Calculated properties

When interstitial H in zinc-blende AlAs (F-43m) (net spin 1 μB at charge 0 and 0 μB at charge -1) is calculated with DFT-r2SCAN (remark: one charge is never the lowest (negative U); from an extrapolated curve; such barriers missed their lab check, and real ones can be far lower), the classical electron trapping barrier from configuration-coordinate potential energy curves, defect charge 0 before capture is 0.13 eV, the Marcus barrier height for electron trapping at the defect with charge 0 is 0.19 eV, the classical hole-capture energy barrier from the crossing of the configuration-coordinate curves, initial charge -1 is 0.05 eV and the hole capture barrier from Marcus theory (initial charge state -1) is 0.07 eV.
When an In atom (with a share of the trapped electrons; neighbours O at 2.08, 2.16, 2.24 and 2.35 Å; nearest metal Ga at 2.70 Å; 2.13 Å from the defect) at an O vacancy with one H 3.8 Å away (charge -1; as H on metal; the missing O was bonded to 3 Ga; the metals nearest to the vacant site are Ga at 1.4 Å, In at 2.1 Å, Zn at 2.4 Å, Ga at 3.3 Å and Ga at 3.4 Å) in a-InGaZnO (In:Ga:Zn = 1:3:2) is calculated with LAK ΔSCF on r2SCAN geometries (remark: not checked against measurements; a learned potential made the glass; metals trap two of the electrons, and in HSE06 such forms are almost never as stable as charge +1; without the cell's charged background, about 0.2 eV higher per unit of positive charge), the core-electron binding energy shift ΔCEBE of In 3d from the In mean in the defect-free film is -0.22 eV.
When an S atom (bonded to H and C, and to Hf of the surface; accepting an H bond from O) of intact adsorbed EtSH on hydroxylated m-HfO2(001) at a bridging OH coverage of 7.6 nm⁻² (surface coverage 0.95 nm⁻²) is calculated with r2SCAN+rVV10, the interatomic distance between bonded S and H atoms is 1.34 angstrom, the interatomic distance between bonded S and C atoms is 1.83 angstrom, the adsorbate–substrate bond distance d(S–Hf) is 2.87 angstrom, the acceptor···H separation in the H bond accepted from O–H is 2.53 angstrom and the z − z(top heavy atom of the adsorbate-free surface) is 1.5 angstrom.
We ran r2SCAN molecular dynamics on the recoil ejection of O from the surface of fluorinated rutile SnO2(110), with 4.7 terminal F and 4.7 bridging F per nm² (T = 0 K, cell area A = 1.29 nm², E_recoil = 9.171 eV, outward and ⊥ surface, O bound to 3 substrate Sn atoms, height −2.02 Å relative to the topmost atom, single trajectory) and found that its potential energy gain after 5.19 fs is 0.74 eV, its potential energy gain after 10.84 fs is 3.08 eV, its potential energy gain after 16.76 fs is 5.76 eV, its potential energy gain after 27.05 fs is 6.89 eV, its potential energy gain after 40.04 fs is 7.35 eV and its potential energy gain after 54.34 fs is 7.53 eV.
We ran HSE06 on r2SCAN geometries on diamond (Fd-3m) with Si on 0.781% of the C sites (1.4×10²¹ cm⁻³) (periodic array of neutral dopants, at the undoped r2SCAN lattice, no spin-orbit coupling) (remark: not checked against measurements) and found that its dopant scattering strength for electrons 0.00 eV from the band edge at scattering vector 0.88 Å⁻¹, as rms matrix element times cell volume is 28 eV Å³.
We ran rev-vdW-DF2 on the band of the Si-O stretch of OH bonded to Hf and Si (mixed with the torsion of OH bonded to Si; 2 modes per cell) at the reacting site before the step O-H* + O-Hf(OH)3* → (O)2Hf(OH)2* + H2O (earlier: HfCl4 binds at O-H and loses Cl as HCl, then H2O replaces the grafted group's Cl with OH, releasing HCl (three times)) on amorphous SiO2 with 4.1 OH per nm² (1.5 nm² cell) (remark: one small patch, and a learned potential made the glass) and found that its mean length of the bonds involved in the stretch is 1.655 angstrom.
When Sb substituting for N in wurtzite aluminium nitride (spin magnetic moments of 1 and 0 μB in charge states +5 and +4, respectively, metastable in charge state +4) is calculated with DFT-HSE06 (remark: one charge is never the lowest (negative U); the spin is unsure; an unsure charge correction; such barriers missed their lab check, and real ones can be far lower), the classical hole-capture energy barrier from the crossing of the configuration-coordinate curves, initial charge +4 is 0.03 eV and the hole capture barrier from Marcus theory (initial charge state +4) is 0.02 eV.
We ran PBEsol ΔSCF on r2SCAN+rVV10 geometries on a surface O atom (bonded to 2 Ta, and to Ta of the adsorbate; 2.0 Å below the adsorbate-free surface's top heavy atom) beside the adsorbed product of the step O-H* + O-TaCl4* → (O)2TaCl3* + HCl (earlier: TaCl5 binds at O-H and loses Cl as HCl) on Ta2O5 (amorphous, 4.7 surface OH per nm²) (surface coverage 0.79 nm⁻²) (remark: its lab check passed, but had no case like this; one small patch, and a learned potential made the glass; the surface is metastable, as it has a lower form; the product may have lower forms) and found that its O 1s core-level binding energy (CLBE, from the surface's pre-adsorption vacuum level, aligned to one measured peak) is 534.88 eV and its binding energy offset of the oxygen 1s photoemission peak from the substrate's own peak is -0.47 eV.
We ran DFT-HSE06 on a B–Mg defect pair (B_{C}–Mg_{C}) in cubic diamond (carbon) (charge 0, spin 1/2, about Cs symmetry, nucleus: C with 4 C at 1.53 to 1.55 Å, 2.33 Å from the atom with the most spin) and found that its A(¹³C) principal value (smallest in magnitude) is 22.7 MHz, its A(¹³C) principal value (second largest in magnitude) is 23.1 MHz, its A(¹³C) principal value (largest in magnitude) is 38.1 MHz and its core-polarization contribution to the ¹³C isotropic hyperfine coupling constant is -4.93 MHz.
When a-InGaZnO (In:Ga:Zn = 3:2:1) (pristine structure) is calculated with DFT-r2SCAN (remark: such values missed their lab check; a learned potential made the glass), the average magnitude of the ¹⁷O quadrupole coupling constant C_Q (mean of 8 melt-quenched structures) is 3.73 MHz, the average magnitude of the ¹⁷O quadrupole coupling constant C_Q, lowest of 8 melt-quenched structures is 3.61 MHz, the mean absolute ¹⁷O quadrupolar coupling constant C_Q (maximum of 8 quenched samples) is 3.93 MHz, the 1σ variation of the mean ¹⁷O C_Q magnitude across 8 quenched samples is 0.10 MHz, the mean magnitude of the ⁶⁷Zn nuclear quadrupole coupling constant C_Q, averaged over 8 quenched samples is 20.8 MHz and the lowest average absolute ⁶⁷Zn quadrupole coupling constant C_Q of 8 quenched models is 20.1 MHz.
We ran DFT-r2SCAN on a Zn atom (bonded to 4 O; 3.10 Å from the defect) at an O vacancy holding one H (charge -1; as H on metal; the missing O was bonded to 2 In and 2 Zn; nearest metals Zn at 2.0 Å, In at 2.0 Å, Zn at 2.2 Å, In at 2.4 Å and Zn at 3.1 Å) in amorphous In-Ga-Zn oxide (In:Ga:Zn = 5:1:6) (remark: not checked against measurements; a learned potential made the glass; it may ionize in a larger cell; metals trap two of the electrons, and in HSE06 such forms are almost never as stable as charge +1; without the cell's charged background, about 0.2 eV higher per unit of positive charge; with the core hole its sign may differ) and found that its initial-state zinc 1s core-electron binding energy minus its mean value in the film without defects is -0.20 eV and its Zn 1s binding energy shift without final-state effects, relative to the same atom in the absence of the defect is -0.19 eV.
We ran RPBE//rev-vdW-DF2 on Pt(CH3)(CO)(a) → Pt(CO)(a) + CH3(a) on the platinum (111) surface (remark: this method puts whole depositions too far uphill) and found that its surface reaction energy ΔE, each adsorbate in its own cell is -0.15 eV.